interstitial hydrogen near the interface between amorphous La2O3 and the underlying amorphous SiO2 (1.6 Å deep in the a-La2O3 layer measured from interface 2, with bonds to 1 La and 1 O when charged +1, and to 3 La when charged -1) was studied in hybrid DFT (HSE06) (remark: one site in one model; this method missed its lab check), where its transition level above valence band of amorphous La2O3 (+1/-1) equals 3.22 eV, its transition level below conduction band of amorphous La2O3 (+1/-1) equals 1.50 eV, its transition level above valence band of amorphous SiO2 (+1/-1) equals 5.36 eV and its transition level below conduction band of amorphous SiO2 (+1/-1) equals 2.11 eV.